Calculated properties

According to RPBE//r²SCAN+rVV10, fluorinated anatase TiO2(001), with 4.7 terminal F per nm², after replacing 4.7 O per nm² by 2 F each (1.28 nm² cell) (remark: a rebuilt layer, which a real surface needn't reach) has a shift of the vacuum level from the unmodified surface (against the potential deep in the slab) of 0.58 eV.